DFT results

| compound | space group | functional | enthalpy of formation [eV atom⁻¹] |
|---|---|---|---|
| Zr2CrSi2 | C2/m | r2SCAN | -0.7 |